Formula  Symmetry  System  Theory  Remark  Substitutional energy [eV]
stannite-type HgCu2SiTe4  -  Mo_{Si} center, 1 in 5  vdW-DF  -  1.21
Mg3Y3AgCuZn  P3  Sn substituting for Zn, 1 in 6  BEEF-vdW  doubtful: it includes the strain energy of another functional's geometry  -0.89
Cu2SrGeSe4  Ama2, No. 40  B_{Ge} center, 1 in 4  optB88-vdW  doubtful: it includes the strain energy of another functional's geometry  0.78
MoTaS4  P-6m2, No. 187  Cl_{S} center (next to 3 Mo), 1 in 16  r2SCAN+D3(BJ)  -  0.61
Fe13Ge3  Pm-3m  Co substituting for Ge, 1 in 6  r2SCAN meta-GGA  -  -0.51
Al3Fe4Ge  P4/mmm, No. 123  Ga_{Al} center (site 2 of 2), 1 in 12  MACE-MPA-0 (machine-learned potential)  -  0.60
In3Se4  R-3m, No. 166  S_{Se} center (3-fold site), 1 in 16  HSE06+D3(BJ)  -  -0.22
Rh2Ir3  I4/mmm, No. 139  Cu_{Rh} center, 1 in 10  MACE-MPA-0 (machine-learned potential)  -  0.53
ordered HfSSe0.5Te0.5  P1, No. 1  P_{S} center (site 2 of 4), 1 in 8  PET-OMat-S (machine-learned potential)  doubtful: it includes the strain energy of another functional's geometry  2.16
Ag3Pt  Pm-3m, No. 221  Au_{Pt} center, 1 in 8  MACE-MPA-0 (machine-learned potential)  -  -0.20
MgNa3HP2O8  P-1, No. 2  Ge_{P} center, 1 in 6  r2SCAN meta-GGA  -  5.66
V3Pd4  Cmmm  Ag substituting for Pd (15-fold site), 1 in 16  r2SCAN+SOC  -  0.50
In5AlPSb5  P1  Ga substituting for In (site 2 of 5), 1 in 20  GGA-PBEsol  -  0.10
LaFBrI  R3m, No. 160  S_{I} center, 1 in 7  SevenNet-0+D3(BJ) (machine-learned potential)  -  0.80
Te2Se  R3m  Bi substituting for Se, 1 in 16  r2SCAN+D3(BJ)  -  0.71
HfMoFe4  F-43m  Sc substituting for Hf, 1 in 4  MACE-MPA-0 (machine-learned potential)  -  0.30
WZnF6  R-3, No. 148  Fe_{W} center, 1 in 4  r2SCAN meta-GGA  -  -5.19
AlB2PAs2  Imm2  S substituting for As, 1 in 18  AM05  doubtful: it includes the strain energy of another functional's geometry  0.77
LiSb3O8  P2_1/c, No. 14  Mg_{Li} center, 1 in 4  r2SCAN meta-GGA  -  -1.37
tiemannite (mercury(II) selenide)  -  Sn_{Hg} center, 1 in 16  HSE06 hybrid DFT  -  0.49
SnAg8  I4/mmm, No. 139  Cu_{Ag} center (next to 10 Ag and 2 Sn), 1 in 24  r2SCAN+SOC  doubtful: it includes the strain energy of another functional's geometry  0.37
Al2Rh3Mo  P4/mmm, No. 123  Cu_{Rh} center (13-fold site), 1 in 12  MS0  doubtful: it includes the strain energy of another functional's geometry  1.64
Rb2LiVS4  Fddd  Ti substituting for V, 1 in 4  GGA-PBEsol  -  0.19
tantalum disilicide (TaSi2)  P3_212, No. 153  Bi_{Si} center, 1 in 18  MACE-MPA-0 (machine-learned potential)  -  3.45